Calculated properties

Within PBEsol, a 2D slab of MoSSe (uniaxially strained in-plane by -0.75%, normal to a shortest lattice vector) is found to have a hole mass (harmonic mean over directions) of 0.671 m_e, an energy relative to the unstrained cell of 0.759 meV/atom and a uniaxial stress, positive in tension of -0.944 N/m.
Within PBE, K3As5O9 (P31m) (remark: doubtful) is found to have a hole mass (harmonic mean over directions) of 2.143 m_e.
Within PBEsol, Hf3GeO8 (Pmmm) is found to have a hole mass (harmonic mean over directions) of 1.978 m_e.
Within r²SCAN, beta-Mg2P2O7 (C2/m) is found to have a hole mass (harmonic mean over directions) of 2.206 m_e.
AlBi2O6Sc (R3, No. 146) was studied in LDA, where its hole mass (harmonic mean over directions) equals 2.616 m_e.
A 2D slab of Hf3S4Se2 (under an in-plane biaxial strain of +1.5%) was studied in PBE, where its hole mass (harmonic mean over directions) equals 0.230 m_e, its energy relative to the unstrained cell equals 4.017 meV/atom and its mean in-plane stress, positive in tension equals 1.285 N/m.
Within PBE, SnWO5 (Pmn21) (+1.5% uniaxial strain along [100]) is found to have a hole mass (harmonic mean over directions) of 2.513 m_e, an energy relative to the unstrained cell of 2.104 meV/atom and a uniaxial stress, positive in tension of 3.200 GPa.
Within rev-vdW-DF2, a 2D slab of Ge4SSeTe2 (under an in-plane biaxial strain of +3%) is found to have a hole mass (harmonic mean over directions) of 0.354 m_e, an energy relative to the unstrained cell of 12.36 meV/atom and a mean in-plane stress, positive in tension of 2.865 N/m.
Within PW91, ordered Ga0.25Al0.75N (P3m1, No. 156) ((0001) in-plane biaxial strain of +3%) is found to have a hole mass (harmonic mean over directions) of 0.599 m_e, an energy relative to the unstrained cell of 24.47 meV/atom and a mean in-plane stress, positive in tension of 11.28 GPa.
Within PBEsol, AlLuO6Sc2 (P-6m2, No. 187) (under 6 GPa pressure) is found to have a hole mass (harmonic mean over directions) of 1.265 m_e.
Within PBE+D3(BJ), AlSbSe2Te (R3m, No. 160) (remark: doubtful: the gap is so narrow that the bands may be inverted) is found to have a hole mass (harmonic mean over directions) of 0.228 m_e.
cubic perovskite caesium cadmium fluoride (Pm-3m, No. 221) was studied in PBEsol+D3(BJ) (remark: doubtful), where its hole mass (harmonic mean over directions) equals 1.024 m_e.
double perovskite Cs2F6InK (+3% [110]/[001] shear strain) was studied in PBE (remark: doubtful), where its hole mass (harmonic mean over directions) equals 6.923 m_e.
Within PBEsol, BGa2P3 (Imm2, No. 44) ((001) in-plane biaxial strain of -1.5%) is found to have a hole mass (harmonic mean over directions) of 0.242 m_e, an energy relative to the unstrained cell of 4.618 meV/atom and a mean in-plane stress, positive in tension of -2.985 GPa.
ScIn2AlO6 (R3) was studied in LDA (remark: doubtful), where its hole mass (harmonic mean over directions) equals 2.198 m_e.
KLaO6Zr2 (Pmma, No. 51) was studied in PBE (remark: doubtful), where its hole mass (harmonic mean over directions) equals 2.473 m_e.